DFT results

TiN (Fm-3m, #225), close-packed ledge of type B (triangular microfacet) on the (111) surface, Ti-terminated,, unreconstructed, one layer high, from the vicinal (553) surface with terraces 11.2 Å wide, second lowest-energy edge termination in PBEsol at midway chemical potentials, whose least coordinated atom is Ti with 2 neighbours, with 0.33 fewer N atoms per period than the crystal and its terraces would have, for the Ti atom with 4 neighbours within 2.53 Å
functional: DFT (PBEsol)
displacement Δz from the ideal bulk site along the outward normal of the vicinal surface: -0.15 Å
mean signed deviation of bond lengths from their bulk values: -2.2 %
centroid of the occupied d-projected DOS with respect to E_F: -2.88 eV